Simulation summary

With r2SCAN+rVV10, we obtain for cubic Ni2Si (space group Fm-3m, cubic) (constrained to the Ir2Si lattice) a net magnetization of 0.13 μB/atom.

With r2SCAN meta-GGA, we obtain for hexagonal W2VN3 (space group P-62c, hexagonal) a heat of formation of -0.66 eV per atom.